Simulation summary

Calculations on an O atom (bonded to 3 In and 1 Ga; 2.96 Å from the defect) at an O vacancy (charge 0; the missing O was bonded to 3 In; nearest metals In at 1.8 Å, In at 1.9 Å, In at 2.3 Å, Ga at 3.2 Å and Zn at 3.6 Å) in amorphous InGaZnO4 of low density (4.75 g/cm³) with DFT-r2SCAN (remark: not checked against measurements; a learned potential made the glass; with the core hole its sign may differ) yield an initial-state chemical shift of the O 1s binding energy from its mean in the defect-free film of -0.12 eV and an O 1s binding energy shift without final-state effects, relative to the same atom in the absence of the defect of 0.13 eV.